Calculated properties

Task: estimate the r2SCAN+SOC result for the (110) face of tetragonal Mg5La4Y (P4/mmm) (11.0 Å slab).
Answer: work function Φ 3.16 eV